Simulation summary

1. Sc2InS4 (space group I41/amd), Se substituting for S, 1 in 16: optB88-vdW (remark: doubtful: it includes the strain energy of another functional's geometry) energy of substitution 0.6 eV